Calculated properties

Compound; Space group; Theory; Remark; Formation energy [eV per atom]; experimental value
tetragonal Mg₂Hf₂Mn; I4/mmm, #139; r2SCAN meta-GGA; -; 0.04; -
cubic Fr₂PtF₆; Fm-3m, #225; r2SCAN meta-GGA; -; -2.36; -
trigonal Rb₂CuNiCl₆; P-3m1, #164; r2SCAN meta-GGA; -; -1.44; -
tetragonal MoCoSi; P4/nmm, #129; revTPSS; doubtful: it includes the strain energy of another functional's geometry; -0.49; -
rhombohedral Ta₅C₃P₂; R-3m, #166; r2SCAN+SOC; doubtful: it includes the strain energy of another functional's geometry; -0.80; -
hexagonal ScAuSn; P-62m, #189; revTPSS; doubtful: it includes the strain energy of another functional's geometry; -0.67; -
trigonal Hg₂Be₄Se₃Te₃; P3m1, #156; DFT (PBEsol); -; -0.31; -
rhombohedral Ge₄P₅N₃; R3, #146; r2SCAN meta-GGA; -; 0.25; -
CdHg3Zn4Te8; P3m1; DFT (PBEsol); -; -0.28; -
trigonal CdHgSSe; P3m1, #156; PET-OMat-S (machine-learned potential); -; -0.38; -
C22H25Br2NO2S2Ge; P-1; optB88-vdW; doubtful: it includes the strain energy of another functional's geometry; -0.12; -
LiInO2; R-3m; RPA@r2SCAN; doubtful: it includes the strain energy of another functional's geometry; -1.87; -
tetragonal Zr₃Sb₄; I4/mmm, #139; PET-OMAD-S (machine-learned potential); -; -0.63; -
rhombohedral sodium yttrium chloride (Na₃YCl₆); R-3, #148; DFT (PBEsol); -; -2.06; -
tetragonal ScAgSi₂; P4/nmm, #129; OFR2; -; -0.25; -
tetragonal copper selenophosphate (Cu₃PSe₄); I-42m, #121; DFT (PBEsol); -; -0.14; -
orthorhombic V₂Fe₃Ni₃; Pmmm, #47; PET-OMat-S (machine-learned potential); -; -0.17; -
YNbS4; C2/c; DFT (PBEsol); -; -1.36; -
orthorhombic Zr₄Ti₂TaBi; Amm2, #38; DFT (PBEsol); -; -0.02; -
V4Mo3Mn; P4/mmm; LAK; doubtful: it includes the strain energy of another functional's geometry; 0.00; -
hexagonal silicon dioxide (SiO₂); P6₂22, #180; r2SCAN meta-GGA; -; -3.01; SiO2 (phase not stated): formation enthalpy -910.7 kJ/mol, or -3.146 eV/atom (298 K)
Sc2Ni11AuIn2; I4/mmm; r2SCAN meta-GGA; doubtful: it includes the strain energy of another functional's geometry; -0.24; -
orthorhombic HfVMo₂N₂; Amm2, #38; DFT-LDA; doubtful: it includes the strain energy of another functional's geometry; -1.07; -
MgMn2Hg2Te5; Cm; WC; doubtful: it includes the strain energy of another functional's geometry; -0.18; -